r²SCAN predicts that CrMn2Ni (Fm-3m, #225) (remark: doubtful) has a DOS near E_F (about ±0.4 eV) of 0.761 states/eV per atom, a degree of spin polarisation around E_F of 1.30 % and a highest spin magnetic moment among all atomic sites of 3.394 Bohr magnetons.
PBEsol gives the V_Pd^0 defect in Co2NiPd (I-4m2, #119) (supercell size: 32 atoms) a DOS near E_F (about ±0.4 eV) of 1.181 states/eV per atom, a degree of spin polarisation around E_F of -70.35 %, a total spin magnetic moment of the cell of 35.93 Bohr magnetons and a highest spin magnetic moment among all atomic sites of 1.877 Bohr magnetons.
HSE06 gives the Mg_Zn defect in LaPt4Zn (Cmmm, #65) (site fraction 1/6) a DOS near E_F (about ±0.4 eV) of 0.328 states/eV per atom.
r2SCAN+SOC predicts that SnTi3 (Pm-3m, #221) has a DOS near E_F (about ±0.4 eV) of 1.305 states/eV per atom.
PBEsol predicts that Ag8MgSn2 (C2/m, #12) has a DOS near E_F (about ±0.4 eV) of 0.271 states/eV per atom.
HSE06 predicts that a neutral Y vacancy in YCu4P2 (P42/mnm) (28-atom cell) has a DOS near E_F (about ±0.4 eV) of 0.150 states/eV per atom.
HSE06 gives the V_Al^0 defect (next to 6 Al, 2 Cu and 4 Mo) in Al10CuMo4Ni (Pmmm, #47) (supercell size: 32 atoms) a DOS near E_F (about ±0.4 eV) of 0.223 states/eV per atom, a degree of spin polarisation around E_F of -31.01 %, a total spin magnetic moment of the cell of 3.72 Bohr magnetons and a highest spin magnetic moment among all atomic sites of 0.975 Bohr magnetons.
HSE06 gives Rh substituting for Co (8-fold site) in Co3Ga2Ge2 (Immm) (6.67% Rh) a DOS near E_F (about ±0.4 eV) of 0.297 states/eV per atom.
PBEsol predicts that La5Ag2In (I4/mcm) has a DOS near E_F (about ±0.4 eV) of 1.332 states/eV per atom.
PBEsol gives YZr4O9 (P1) (remark: doubtful: the average over energy may be far from the value at the Fermi level itself, and can even change the other way) a DOS near E_F (about ±0.4 eV) of 0.296 states/eV per atom.
PBEsol gives Ga2InNb4Pd8Tl (Fmmm, #69) a DOS near E_F (about ±0.4 eV) of 0.657 states/eV per atom, a shear modulus (VRH average) of 55.67 GPa, a Young's modulus E in the Hill approximation of 151.1 GPa, an excess enthalpy over a mechanical mixture of Pmmm Nb2Pd4InGa and Pmmm Nb2Pd4TlGa of 1.083 meV/atom, a Poisson's ratio (Voigt–Reuss–Hill average) of 0.357 and a polycrystalline longitudinal sound velocity of 4.772 km s⁻¹.
r²SCAN gives the Cd_Ag defect (4-fold site) in Ag3Ba2GaSn4 (P-4m2, #115) (site fraction 1/12) a DOS near E_F (about ±0.4 eV) of 0.369 states/eV per atom.
r2SCAN+SOC predicts that AuCu2Sn3 (R-3c, #167) has a DOS near E_F (about ±0.4 eV) of 0.322 states/eV per atom.
r2SCAN+SOC predicts that La substituting for Sc (next to 10 Cu and 8 Ni) in Sc2Ni5Cu5 (Pmmm) (1 in 4) has a DOS near E_F (about ±0.4 eV) of 0.654 states/eV per atom.
revTPSS predicts that the In_Mg^0 defect in ordered MgIn0.5Ga0.5 (P4/mmm, #123) (supercell size: 32 atoms) has a DOS near E_F (about ±0.4 eV) of 0.373 states/eV per atom.
r²SCAN predicts that the Pb_Ni defect in epsilon-FeSi-type nickel monosilicide (25% Pb-doped) has a DOS near E_F (about ±0.4 eV) of 0.484 states/eV per atom.